Simulation summary

LDA run on AlNO4 (P21), (100) surface plane, d_slab = 3.9 Å finished: ionisation energy = 8.23 eV